DFT results

When the (113) Ni4PdPt surface (P4/mmm) is calculated with r²SCAN, the surface energy is 1.74 J m⁻².

We ran r²SCAN on the (001) BaSrYCu4O8 surface (Amm2) and found that its surface energy is 0.79 J m⁻².

When the (001) NaPbSmO4 surface (P4122) is calculated with r²SCAN, the surface energy is 0.80 J m⁻².

When the (001) Sr2MgMn2P2O2 surface (I-4m2) is calculated with r²SCAN (remark: perhaps lowered by a distortion), the surface energy is 1.53 J m⁻².

We ran r²SCAN on the (111) Zr4CoPd4Sn4 surface (P-43m) and found that its surface energy is 1.67 J m⁻².

We ran r²SCAN on the (10-11) Nb4GaC3 surface (P63/mmc) and found that its surface energy is 2.31 J m⁻².

When the (210) HfCo2Be surface (Fm-3m) is calculated with r²SCAN, the surface energy is 2.34 J m⁻².

When the (012) VCo3Pd2 surface (Pmmm) is calculated with r²SCAN (remark: perhaps lowered by a distortion), the surface energy is 1.92 J m⁻².

When the (120) Nb11B2N5 surface (Pmn21) is calculated with PBEsol, the surface energy is 2.78 J m⁻².

When the (010) LuCuO3 surface (Cmc21) is calculated with r²SCAN+U, the surface energy is 0.90 J m⁻².

We ran r²SCAN on the (001) MnPdZn surface (P4/mmm) and found that its surface energy is 1.40 J m⁻².

When the (0001) surface of arsenic(III) telluride (As2Te3) (P63cm) is calculated with r²SCAN+rVV10 (remark: may be polar), the surface energy is 0.28 J m⁻².